DFT results

crystal & system & functional & remark & E$_{t}$ − E$_{v}$ (0/-1), a-InGaZnO$_{4}$ [eV] & energy from the 0/-1 transition level up to the amorphous InGaZnO$_{4}$ CBM [eV] & E$_{t}$ − E$_{v}$ (0/-1), a-SiO$_{2}$ [eV] & energy from the 0/-1 transition level up to the amorphous SiO$_{2}$ CBM [eV] \\
\hline
Ga on Si's site near the interface of amorphous SiO2 on amorphous InGaZnO4 & 1.9 Å into the amorphous SiO2 from interface 1, at a site bonded to 4 O & HSE06 hybrid DFT & one site in one model; this method missed its lab check & 1.57 & 1.05 & 2.08 & 5.40 \\